compound & system & functional & remark & log10 of the rate constant of crossing the barrier in s⁻¹ (from the adsorbed state, 25 °C) & log10 of the rate constant of crossing the barrier in s⁻¹ (from the adsorbed state, 250 °C) & log10 of the rate constant of crossing the barrier in s⁻¹ (from the adsorbed state, 600 °C) \\
\hline
OH-covered amorphous SiO2 (4.1 nm⁻²) & etch step (*O)2Si(OH)2 + HF(g) + HF(g) → (*O)2SiF(OH) + HF(g) + H2O(g) (HF replacing OH, with a second HF as the proton's relay), at a site where one Si atom starts bonded to O at 1.60, O at 1.63, O at 1.64, O at 1.64 Å, 1.45 nm² cell & transition-state theory on HSE06-D3(BJ)//r2SCAN+rVV10 & r2SCAN+rVV10 missed its lab check on barriers; a higher saddle may lie on the way; one patch of a glass that a learned potential made; one site of one small amorphous model; the products lie above the transition state; the surface is metastable, as it has a lower form & -2.1 & 3.9 & 7.1 \\